{"formula": "HFeS2", "sg": "No. 63", "case": "at 3 GPa", "xc": "PBE", "remark": "doubtful", "volume per atom [Å³/atom]": 13.6}